Calculated properties

Task: estimate the vdW-DF-cx result for the neutral Cl_i defect in beta-MgCl2 [P-3m1, no. 164] (under +1% of biaxial strain in the (0001) plane, 72-atom cell, Mg-rich) (remark: doubtful: it includes the strain energy of another functional's geometry).
Answer: formation energy 5.45 eV

Q: What does PBE give for the neutral V_N defect (site 7 of 8) in GeSi2N4 [Pm, no. 6] (28-atom cell, from the pure elements) (remark: doubtful: it includes the strain energy of another functional's geometry)?
A: The formation energy is 1.98 eV.

Task: estimate the PBEsol+D3 result for the neutral V_S defect (site 2 of 3) in Al4SeS3 [P3m1, no. 156] (32-atom cell, from the pure elements) (remark: doubtful: it includes the strain energy of another functional's geometry).
Answer: formation energy 3.81 eV

Q: What does r2SCAN+rVV10 give for the neutral V_Zn defect in ZnF2 [Pbcn, no. 60] (24-atom cell, F-rich) (remark: doubtful: it includes the strain energy of another functional's geometry)?
A: The formation energy is 0.81 eV.